Computed values

1. ZnSiAs2 (R3m): r2SCAN meta-GGA partial DOS of Zn 3d states at EF per eV and Zn atom 0.009, partial DOS of Si 3p states at EF per eV and Si atom 0.061, partial DOS of As 4s states at EF per eV and As atom 0.014, partial DOS of As 4p states at EF per eV and As atom 0.11
2. Ca2RuAl3 (P63/mmc): r2SCAN meta-GGA partial DOS of Ca 3d states at EF per eV and Ca atom 0.42, partial DOS of Ru 4d states at EF per eV and Ru atom 0.97, partial DOS of Al 3p states at EF per eV and Al atom 0.54
3. MgMn₃Fe₃P₄ (P6̄m2): r2SCAN meta-GGA partial DOS of Mn 3d states at EF per eV and Mn atom 0.25, partial DOS of Fe 3d states at EF per eV and Fe atom 0.51, partial DOS of P 3p states at EF per eV and P atom 0.16
4. CeCr₂Si₂C (P4/mmm): r2SCAN meta-GGA partial DOS of Ce 5d states at EF per eV and Ce atom 0.47, partial DOS of Ce 4f states at EF per eV and Ce atom 1.84, partial DOS of Cr 3d states at EF per eV and Cr atom 0.81, partial DOS of Si 3p states at EF per eV and Si atom 0.12, partial DOS of C 2p states at EF per eV and C atom 0.18
5. MgHfZn₄ (P6/mmm): r2SCAN meta-GGA partial DOS of Hf 5d states at EF per eV and Hf atom 0.80, partial DOS of Zn 3d states at EF per eV and Zn atom 0.009
6. Sc₂Mn₃Co (C2/m): r2SCAN meta-GGA partial DOS of Sc 3d states at EF per eV and Sc atom 0.71, partial DOS of Mn 3d states at EF per eV and Mn atom 0.63, partial DOS of Co 3d states at EF per eV and Co atom 0.44
7. Ti₄CSb₂ (Pbam): r2SCAN meta-GGA partial DOS of Ti 3d states at EF per eV and Ti atom 1.05, partial DOS of C 2p states at EF per eV and C atom 0.032, partial DOS of Sb 5s states at EF per eV and Sb atom 0.013, partial DOS of Sb 5p states at EF per eV and Sb atom 0.11
8. PtRhTe3 (R-3m): r2SCAN+rVV10 partial DOS of Pt 5d states at EF per eV and Pt atom 0.23, partial DOS of Rh 4d states at EF per eV and Rh atom 0.39, partial DOS of Te 5s states at EF per eV and Te atom 0.019, partial DOS of Te 5p states at EF per eV and Te atom 0.58
9. Ta₄C₂SbAs (P6̄m2): r2SCAN meta-GGA partial DOS of Ta 5d states at EF per eV and Ta atom 0.67, partial DOS of C 2p states at EF per eV and C atom 0.079, partial DOS of Sb 5s states at EF per eV and Sb atom 0.021, partial DOS of Sb 5p states at EF per eV and Sb atom 0.27, partial DOS of As 4s states at EF per eV and As atom 0.013, partial DOS of As 4p states at EF per eV and As atom 0.11
10. Ti₃PS₃ (I4₁32): r2SCAN meta-GGA partial DOS of Ti 3d states at EF per eV and Ti atom 0.58, partial DOS of P 3p states at EF per eV and P atom 0.027, partial DOS of S 3p states at EF per eV and S atom 0.081
11. U₃Cu₂Sb₃ (P6₃/mmc): r2SCAN meta-GGA partial DOS of U 6d states at EF per eV and U atom 0.26, partial DOS of U 5f states at EF per eV and U atom 0.55, partial DOS of Cu 3d states at EF per eV and Cu atom 0.049, partial DOS of Sb 5s states at EF per eV and Sb atom 0.003, partial DOS of Sb 5p states at EF per eV and Sb atom 0.063
12. TiV₂Ir₅ (Pbam): r2SCAN meta-GGA partial DOS of Ti 3d states at EF per eV and Ti atom 0.86, partial DOS of V 3d states at EF per eV and V atom 1.10, partial DOS of Ir 5d states at EF per eV and Ir atom 0.39